DFT results

dissociation step *CHCHO → *HCO + *CH on the (100) facet of Rh | harmonic transition-state theory on RPBE//rev-vdW-DF2 | decadic logarithm of the forward rate coefficient in s⁻¹ at 200 °C: 2.7 | decadic logarithm of the forward rate coefficient in s⁻¹ at 300 °C: 4.6 | decadic logarithm of the forward rate coefficient in s⁻¹ at 400 °C: 5.9 | log10 of the reverse rate coefficient in s⁻¹ per surface site at 300 °C, for unit coverages of the reacting species: -1.8
splitting of an adsorbed CH species into atomic C and atomic H, both adsorbed on Ir(100) | harmonic transition-state theory on optB88-vdW//rev-vdW-DF2 (remark: the same calculation in rev-vdW-DF2 missed its lab check on barriers) | decadic logarithm of the forward rate coefficient in s⁻¹ at 200 °C: 2.9 | decadic logarithm of the forward rate coefficient in s⁻¹ at 300 °C: 4.8 | decadic logarithm of the forward rate coefficient in s⁻¹ at 400 °C: 6.1 | log10 of the reverse rate coefficient in s⁻¹ per surface site at 300 °C, for unit coverages of the reacting species: 4.9
reaction Ru(C2H5)Cp(CO)2* → RuCp(CO)2* + C2H5* on Ru(0001) precovered with 7.5 CO per nm², 1.59 nm² cell | harmonic transition-state theory on r²SCAN+rVV10//rev-vdW-DF2 (remark: the same calculation in rev-vdW-DF2 missed its lab check on clean surfaces' barriers; may be too fast, as any rise to the separated fragments isn't counted) | decadic logarithm of the forward rate coefficient in s⁻¹ at 200 °C: 8.6 | decadic logarithm of the forward rate coefficient in s⁻¹ at 300 °C: 9.3 | decadic logarithm of the forward rate coefficient in s⁻¹ at 400 °C: 9.8 | log10 of the reactive sticking probability at 300 °C, assuming no blocking by the layer: 0.0
loss of one F atom from adsorbed MoF5 to the Mo(110) surface, leaving MoF4* and F*, at a CH3 precoverage of 7.1 per nm², 1.12 nm² cell | harmonic transition-state theory on rev-vdW-DF2 (remark: this method missed its lab check on clean surfaces' barriers; the layer rearranges into a higher form than its reference, and a lower one may exist; the barrier may be too high, as the path starts above the reactants' lowest state; may be too fast, as any rise to the separated fragments isn't counted) | decadic logarithm of the forward rate coefficient in s⁻¹ at 200 °C: 7.3 | decadic logarithm of the forward rate coefficient in s⁻¹ at 300 °C: 8.3 | decadic logarithm of the forward rate coefficient in s⁻¹ at 400 °C: 9.0
the reaction Ru(acac)2(CO)* → Ru(acac)2* + CO* on Al/Ru-terminated RuAl(110), acac: acetylacetonate | harmonic transition-state theory on r²SCAN+rVV10//rev-vdW-DF2 (remark: the same calculation in rev-vdW-DF2 missed its lab check on barriers; the barrier may be too low, as DFT didn't follow the whole path; the slab's lower magnetic state isn't used) | decadic logarithm of the forward rate coefficient in s⁻¹ at 200 °C: 4.3 | decadic logarithm of the forward rate coefficient in s⁻¹ at 300 °C: 5.9 | decadic logarithm of the forward rate coefficient in s⁻¹ at 400 °C: 7.0 | log10 of the reverse rate coefficient in s⁻¹ per surface site at 300 °C, for unit coverages of the reacting species: 2.9